Simulation summary

| crystal | symmetry | system | method | remark | result |
|---|---|---|---|---|---|
| gaseous MgF2 | - | name: magnesium difluoride | binary-encounter-Bethe (BEB) theory on G0W0 levels//ωB97X-D3(BJ) | not checked against measurements | electron kinetic energy at the ionisation cross-section peak (E_peak) 100 eV |
| Co monomer on Cu(111) with a quarter of the first-layer atoms replaced by Sn | - | - | RPBE | not checked against measurements; the added element's arrangement is assumed | lowest hopping diffusion barrier 0.407 eV |
| a-In–Ga–Zn–O with cation ratio In:Ga:Zn = 2:3:1 | - | Ga atom (bonded to 4 O at 1.77 to 1.87 Å), sample 7, generated by quenching, no defect introduced | r2SCAN | such values missed their lab check; a learned potential made the glass | ⁷¹Ga quadrupole coupling C_Q (eQV_zz/h) 20.6 MHz; EFG asymmetry parameter η 0.40 |
| hydroxylated bixbyite Y₂O₃(111) surface with 3.1 bridging OH groups per nm² | - | C atom (in C2H5Zn; bonded to 3 H and C) of the adsorbed product of the step O-H* + ZnEt2 → O-ZnEt* + C2H6, adsorption density 0.52 nm⁻² | r2SCAN ΔSCF on r2SCAN+rVV10 geometries | not checked against measurements; the product may have lower forms | C 1s binding energy shift vs. C bonded to 3 H and C in gas-phase DEZ -1.43 eV; initial-state part of the C 1s shift (relative to C bonded to 3 H and C in gaseous ZnEt2) -0.49 eV; screening contribution to the C 1s CLS vs. C bonded to 3 H and C in gas-phase diethylzinc -0.94 eV |
| Si-N cleavage reaction in silicon nitride wet etching by aqueous H₂PO₄⁻ (model cluster Si(OH)F₂-NHSiH₃) | - | 3 added explicit waters, c(etchant) = 1 mol/L, along the associative path | ωB97M-V/SMD//B3LYP-D4 | this method missed its lab check | relative free energy of the product complex (PC) at 25 °C, with the sum of the isolated reactants set to zero -25.2 kJ/mol |
| H_i near the HfO₂/GaAs(110) interface | - | 1.9 Å into the GaAs from interface 2, the lower (110) face of GaAs against HfO2, bonded to 1 As + 1 Ga at charge +1, bonded to 1 Ga at charge -1, Fermi level at the VBM of GaAs, against H2 molecules | r2SCAN | one site in one model; includes a wider rearrangement of the stack; not converged with the cell's size; not checked against measurements | formation energy for a defect charge of -1 1.46 eV |
| Mg-doped Σ3 (112)[11̄0] symmetric tilt grain boundary of fcc Ir | - | solute swapped for an Ir atom 1.4 Å from the plane of the boundary, one per 0.72 nm² of boundary area | r2SCAN | this method missed its lab check | solute segregation energy, referenced to a substitutional site in bulk Ir (negative values favour segregation) 0.15 eV |
| amorphous In-Ga oxide (In:Ga = 2:1) | - | O atom (bonded to 2 In and 2 Ga; 2.54 Å from the defect) at interstitial H (charge +1; as a hydroxyl; nearest metals In at 2.5 Å, In at 2.7 Å, Ga at 2.7 Å, In at 2.7 Å and In at 2.9 Å) | LAK on r2SCAN geometries | such values missed their lab check; a learned potential made the glass | NQCC C_Q for ¹⁷O -2.32 MHz |
| Al–P bond oxidation in AlCl₂(H₂O)-PH₂ (AlP cluster model) by aqueous H₂O₂ | - | 3 extra explicit H2O, [etchant] = 1 M, multistep oxidation pathway | ωB97M-V/C-PCM//B3LYP-D4 | this method missed its lab check; includes the metal's uptake of water; the metal may hold too few waters | G_rel of intermediate 3 (bond intact, new non-H2O ligand on metal, zero at separated reactants, 25 °C) -70.9 kJ/mol; relative free energy of the product complex (PC) at 25 °C, with the sum of the isolated reactants set to zero -466.6 kJ/mol |
| 4H-silicon carbide | P6₃mc | H in an interstitial position neighboring O in an interstitial position, N↑ − N↓ equivalent to 1 μB at q = 0 and 0 μB at q = -1, higher-lying local minimum at q = 0 | HSE06 | one charge is never the lowest (negative U); such energies were too low in their lab check | vertical emission energy for radiative electron capture at charge state 0 1.72 eV; vertical photoionization energy for electron emission from charge state -1 2.92 eV; vertical photoluminescence energy for hole capture at charge -1 0.22 eV; vertical optical transition energy for hole ionization at q = 0 1.42 eV |
| Si–O bond cleavage in the low-k organosilicate cluster model Si(CH₃)₂(OH)–OSiH₃ by HF with H₃PO₄ in aqueous solution | - | associative mechanism, 3 additional explicit waters, preformed etchant complex at 1 mol/L | B3LYP-D4/C-PCM | this method missed its lab check | ΔG at 25 °C from the lower to the upper of the two points defining the ωB97M-V barrier 77.9 kJ/mol |
| metal-ferroelectric-metal stack of (001)-oriented P4mm PbTiO₃ and Pt(001) electrodes at zero bias | - | 17-cation-plane film, PbO-ended, fcc Pt epitaxially strained to the film, abrupt interfaces, one polar domain, outermost cation layer at the top interface 100 % Ba, positive bound charge at the top interface, planes numbered from the negatively charged bottom interface | r2SCAN+rVV10 | not checked against measurements | average cation charge from Bader analysis in cation layer 13 1.43 e; average cation charge from Bader analysis in cation layer 14 2.31 e; average cation charge from Bader analysis in cation layer 15 1.43 e; average cation charge from Bader analysis in cation layer 16 2.28 e; average cation charge from Bader analysis in cation layer 17 1.52 e |
| AlN (aluminum nitride) | - | Ni on the Al site, charge state -1, 2 unpaired electrons, free-carrier scattering neglected, directionally averaged | HSE06 (partly with r2SCAN force constants) + T-matrix and Boltzmann transport | the same calculation in r2SCAN missed its lab check on dopants that give free carriers; the defect's scattering is probably a little low; leaves out scattering by the defect's spin or reorientation; from a small supercell, whose images affect the defect strongly; the force constants are rough | lattice contribution to the thermal conductivity at 300 K with 1 × 10¹⁷ defects per cm³ 338 W m⁻¹ K⁻¹; 300 K lattice thermal conductivity at a defect density of 1E18 cm-3 322 W m⁻¹ K⁻¹; κL at 300 K with 1 × 10¹⁹ defects/cm³ 252 W m⁻¹ K⁻¹; phonon thermal conductivity at 300 K and a defect density of 1 × 10²⁰ cm⁻³ 120 W m⁻¹ K⁻¹; lattice thermal conductivity at 300 K for a defect concentration of 1 × 10²¹ cm⁻³ 35.2 W m⁻¹ K⁻¹ |
| zinc-blende Si₀.₅Ge₀.₅ | F4̄3m | Pd on the Si site, an ordered alloy, charge +1, spin 1/2, about C3v symmetry, nucleus: Si with 4 Ge at 2.40 Å, 10.02 Å from the atom with the most spin, mean of 3 alike | DD-PBE0 on HSE06 geometries | sensitive to the k-mesh; rough, as it's sensitive to the k-mesh; the isotropic part lacks core polarization | ²⁹Si isotropic hyperfine coupling constant -2.95 MHz; b(²⁹Si) (A∥ = a + 2b) -1.19 MHz |
| amorphous oxide of In and Zn in the atomic ratio 1:2 | - | O atom (bonded to 2 In and 2 Zn; 3.10 Å from the defect) at interstitial H (charge +1; as a hydroxyl; nearest metals Zn at 2.5 Å, Zn at 2.6 Å, Zn at 2.6 Å, Zn at 2.7 Å and Zn at 2.9 Å) | HSE06 on r2SCAN geometries | such values missed their lab check; a learned potential made the glass | NQCC C_Q for ¹⁷O 1.50 MHz |
| MgO (magnesium oxide) | - | N on the O site, total magnetization (μB): 1 for q = +2, 2 for q = +1 | HISS | one charge is never the lowest (negative U); a lower electronic state was found; such values missed their lab check | ΔE_rel at q = +1, initial geometry q = +2 6.16 eV |
| Al₂O₃/Al₀.₂₅Ga₀.₇₅N(0001) | - | Al atom (bonded to 3 O at 1.79 to 2.00 Å and 1 N at 1.89 Å; 2.2 Å from the defect's centre; 1.1 Å into the amorphous Al2O3 from the interface at the N face (000-1) of Al0.25Ga0.75N) at an O vacancy (charge +2; 1.7 Å into the amorphous Al2O3 from the interface at the N face (000-1) of Al0.25Ga0.75N) in a stack | HSE06 ΔSCF | atoms' shifts narrowly missed their lab check; one small model of the interface; the glass has partly ordered; includes a wider rearrangement of the stack; the frozen core made Al's shifts 12% off in test molecules | defect-induced shift in the Al 2p binding energy of the same atom 1.64 eV |
| c-boron arsenide | - | Si on the As site neighboring a B vacancy, in the q = -2 charge state | r2SCAN | such values missed their lab check, which had only other elements; one k-point can split like atoms by about 0.3 eV | initial-state EB(defective) − EB(pristine) for B 1s, averaged over 3 atoms 2.5 Å from the defect center -1.19 eV; initial-state EB(defective) − EB(pristine) for B 1s, averaged over 2 atoms 3.6 Å from the defect center -1.00 eV; initial-state ΔEB(B 1s), defective minus perfect crystal, for a single atom 4.2 Å from the defect centre (lower signed value of 2 site types there) -0.75 eV; initial-state B 1s core-level binding energy shift relative to the pristine crystal, averaged over 2 atoms at 4.2 Å from the defect center (higher value of 2 inequivalent site types at that distance) -0.66 eV |
| transition state of the gas-phase silylation Rh(MeCp)(chd) + SiH4 → Rh(SiH3)(chd) + MeCpH | - | singlet path; MeCpH: 1-methylcyclopentadiene, chd: 1,3-cyclohexadiene | ωB97X-D3(BJ) | - | interatomic distance R(H-C) of the incipient bond 1.61 angstrom; Mayer bond order of the incipient H···C bond 0.34 |
| rupture of the Si–O bond of Si(NH₂)(OH)₂-OSiH₃ (a model cluster for silicon oxynitride) by a water molecule with the aid of H₃PO₄ in aqueous solution | - | 3 added explicit waters, c(etchant) = 1 mol/L, along the associative path | ωB97M-V/SMD//B3LYP-D4 | this method missed its lab check; the change with temperature is unreliable; probably overstates the barrier, as another protonated group would leave first; rough, as its top isn't a saddle | Gibbs free energy barrier at 80 °C (largest rise from the reactants or any preceding minimum, including off-path minima) 55.7 kJ/mol; log₁₀(k_TST/s⁻¹) per bond (80 °C, [etchant] = 1 M) 4.6; Gibbs free energy barrier at 160 °C (largest rise from the reactants or any preceding minimum, including off-path minima) 60.4 kJ/mol; log₁₀(k_TST/s⁻¹) per bond (160 °C, [etchant] = 1 M) 5.7 |
| bare Au(111) | - | ordered monolayer of the carboxylic acid C7H5F9O2 (R-COOH → RCOO* + ½ H2, R = 1H,1H,2H,2H-perfluorohexyl), 2.75 molecules per nm², 1 per cell | BEEF-vdW on rev-vdW-DF2 geometries | not checked against measurements; without the herringbone reconstruction | energy of reaction per attached molecule starting from the unfunctionalised substrate and the gas (negative if downhill) 0.10 eV; work function of the bare surface 5.37 eV |
| anatase TiO2 with 1 Ga for Ti and 1 V for Ti in 16 formula units | - | lowest arrangement found, stress-free, space group P1 | HSE06 on r2SCAN+rVV10 geometries | not checked against measurements | calculated band gap 3.41 eV |
| reactant complex of the gas-phase protolysis TaH3Cp2 + HI → TaH2Cp2I + H2 | - | S = 0 | r2SCAN-D4//ωB97X-D3(BJ) | not checked against measurements | H − H(separated reactants) at 298 K -34.5 kJ/mol |
| a-In–Ga–Zn–O with cation ratio In:Ga:Zn = 10:1:1 | - | O atom (bonded to 2 In and 1 Ga; 3.57 Å from the defect) at interstitial H (charge +1; as a hydroxyl; nearest metals In at 2.8 Å, Zn at 2.8 Å, In at 2.9 Å, Ga at 3.4 Å and In at 3.7 Å) | r2SCAN | such values missed their lab check; a learned potential made the glass; includes a lasting rearrangement of the glass | NQCC C_Q for ¹⁷O 5.61 MHz; EFG asymmetry parameter η 0.40 |